r2SCAN run on monoclinic hafnium(IV) oxide, tantalum at an interstitial site (Ta_i), charge state +1 (remark: such values missed their lab check) finished: initial-state O 1s binding-energy shift from the perfect crystal (one atom 2.4 Å from the defect's centre) = 0.69 eV, initial-state O 1s binding-energy shift from the perfect crystal (one atom 3.2 Å from the defect's centre) = 0.10 eV
r2SCAN run on quartz (silicon(IV) oxide) (space group P3221), sulfur dopant on an oxygen site (S_O), charge state 0 (remark: such values missed their lab check) finished: initial-state O 1s binding-energy shift from the perfect crystal (one atom 2.8 Å from the defect's centre) = -0.06 eV, initial-state O 1s binding-energy shift from the perfect crystal (one atom 2.9 Å from the defect's centre, the lower in value of 2 sorts there) = 0.01 eV, initial-state O 1s binding-energy shift from the perfect crystal (one atom 2.9 Å from the defect's centre, the higher in value of 2 sorts there) = 0.09 eV, initial-state O 1s binding-energy shift from the perfect crystal (mean over 2 atoms 3.1 Å from the defect's centre, the 3rd highest in value of 3 sorts there) = -0.04 eV, initial-state O 1s binding-energy shift from the perfect crystal (mean over 3 atoms 3.1 Å from the defect's centre, the 2nd highest in value of 3 sorts there) = 0.04 eV, initial-state O 1s binding-energy shift from the perfect crystal (one atom 3.1 Å from the defect's centre, the highest in value of 3 sorts there) = 0.19 eV